First-principles data

formula  symmetry  system  theory  surface energy γ [J/m2]
(100)-oriented NbWO₄ surface  Cmmm  thickness t = 10.4 Å  LDA  1.9